DFT results

According to HSE06-D3(BJ)//r2SCAN+rVV10, the etch step (*Si)SiHCl2 + HCl(g) → *SiH + SiHCl3(g) (HCl breaking the last Si-Si back bond) on H-terminated Si(111) (one H per surface Si atom) (1.15 nm² supercell) (remark: r2SCAN+rVV10 missed its lab check on barriers) has an activation barrier (from the adsorbed state) of 1.66 eV, a transition-state energy (relative to the separated reactants) of 1.42 eV, a reverse barrier (from the adsorbed products) of 2.14 eV and an overall barrier (largest rise from any state to a later one, desorption included) of 1.66 eV.

According to rev-vdW-DF2//r2SCAN+rVV10, the reaction OH* + EtOH → OEt* + H2O (EtOH = ethanol) on amorphous Ta$_{2}$O$_{5}$ with 4.7 OH per 100 Å² of surface (1.27 nm² surface unit cell) (remark: r2SCAN+rVV10 missed its lab check on barriers; one patch of a glass that a learned potential made; the slab has a lower form) has an activation barrier (from the adsorbed state) of 0.67 eV and a transition-state energy (relative to the separated reactants) of -0.39 eV.

At the rev-vdW-DF2//r2SCAN+rVV10 level, the reaction O-H* + Ru(EtCp)(NC4H4) → O-Ru(EtCp)* + pyrrole (Ru(EtCp)(NC4H4) = (ethylcyclopentadienyl)(pyrrolyl)ruthenium) on amorphous HfO$_{2}$ with 6.7 OH per 100 Å² of surface (1.19 nm² surface unit cell) (remark: r2SCAN+rVV10 missed its lab check on barriers; one patch of a glass that a learned potential made) shows an activation barrier (from the adsorbed state) of 1.56 eV and a transition-state energy (relative to the separated reactants) of -0.05 eV.

At the rev-vdW-DF2//r2SCAN+rVV10 level, the reaction Et2S → C2H5S* + C2H5* (Et2S = diethyl sulfide) on clean Mo(110) surface (1.12 nm² surface unit cell) (remark: r2SCAN+rVV10 missed its lab check on barriers) shows an activation barrier (from the adsorbed state) of 0.76 eV and a transition-state energy (relative to the separated reactants) of -1.37 eV.

At the r2SCAN+rVV10 level, the reaction FC6H4NH2 → C6H5FN* + H* (by C-H scission) on clean Cu(111) surface (0.88 nm² surface unit cell) (remark: this method missed its lab check on barriers) shows an activation barrier (from the adsorbed state) of 1.46 eV and a transition-state energy (relative to the separated reactants) of 0.28 eV.

According to r2SCAN+rVV10, the reaction O-Hf(C5H5)(NMe2)2* + H2O + H2O → O-Hf(C5H5)(NMe2)(OH)* + HNMe2 + H2O (co-reactant's ligand exchange; following O-H* + HfCp(NMe2)3 → O-Hf(C5H5)(NMe2)2* + HNMe2; the grafted Hf is bonded to one O of the surface) on SiO$_{2}$(101) surface (α-cristobalite) bearing 4.9 OH/nm² as single silanols (surface cell area 1.63 nm²) (remark: this method missed its lab check on barriers) has an activation barrier (from the adsorbed state) of 0.04 eV, a transition-state energy (relative to the separated reactants) of -0.65 eV, a reverse barrier (from the adsorbed products) of 0.84 eV and an overall barrier (largest rise from any state to a later one, desorption included) of 0.98 eV.

At the r2SCAN+rVV10 level, the reaction [C2H3O2]* + MoOCl4 → Cl* + [C2H3O2]MoOCl3* at a full inhibitor layer of acetic acid (bound by AcOH → C2H3O2* + ½ H2; 5.6 per nm²) on TiN(100) (clean surface) (1.78 nm² surface unit cell) (remark: not checked against measurements; an unconfirmed saddle; the adsorbed precursor is ionized, so this holds only at about one per cell) shows an activation barrier (from the adsorbed state) of 2.20 eV.

At the HSE06-D3(BJ)//r2SCAN+rVV10 level, the reaction O-H* + Ru(EtCp)2 → O-Ru(EtCp)* + EtCpH (first ligand exchange) on α-Al$_{2}$O$_{3}$(0001), hydroxylated, 15.3 bridging OH groups/nm² (surface cell area 1.37 nm²) (remark: r2SCAN+rVV10 missed its lab check on barriers) shows an activation barrier (from the adsorbed state) of 3.91 eV, a transition-state energy (relative to the separated reactants) of 2.74 eV and a reverse barrier (from the adsorbed products) of 0.58 eV.

At the RPBE//r2SCAN+rVV10 level, the etch step *ReCl2 + *Cl → ReCl3(g) (the Re is an adatom, and takes Cl from the terrace) on Cl-covered Re(0001) (5.7 Cl atoms per nm² on the terrace) (surface unit cell of 1.05 nm²) (remark: not checked against measurements) shows an activation barrier of 0.95 eV and a reverse barrier (from the adsorbed products) of 0.51 eV.

At the ωB97M-V//r2SCAN+rVV10 level, the reaction AsH3 → AsH2* + H* on Cl-covered Si$_{0.5}$Ge$_{0.5}$(100)-(2×1) in which both atoms of every dimer carry one Cl each (1.22 nm² surface unit cell) (remark: r2SCAN+rVV10 missed its lab check on barriers; one random arrangement of the alloy) shows an activation barrier (from the adsorbed state) of 1.82 eV and a transition-state energy (relative to the separated reactants) of 1.65 eV.

At the RPBE//r2SCAN+rVV10 level, the reaction Al(CH3)3(g) → Al(CH3)2* + CH3* (dissociative adsorption; Al(CH3)2 goes to the P atom and CH3 to the In atom) at two bonded surface atoms (bare In and bare P) on clean InP(110) (1.47 nm² cell) (remark: r2SCAN+rVV10 missed its lab check on barriers) shows an activation barrier (from the adsorbed state) of 0.19 eV, a transition-state energy (relative to the separated reactants) of -0.01 eV and a reverse barrier of 0.07 eV.

At the RPBE//r2SCAN+rVV10 level, the ligand transfer F* + Si(CH3)4 → CH3* + SiF(CH3)3, which hands CH3 to a top Al atom (originally bonded to 5 F) on α-AlF$_{3}$ (11$\bar{2}$0) surface (surface unit cell of 1.39 nm²) (remark: r2SCAN+rVV10 missed its lab check on barriers) shows an activation barrier (from the adsorbed state) of 1.47 eV, a transition-state energy (relative to the separated reactants) of 1.64 eV, a reverse barrier (from the adsorbed products) of 1.16 eV and an overall barrier (largest rise from any state to a later one, desorption included) of 1.64 eV.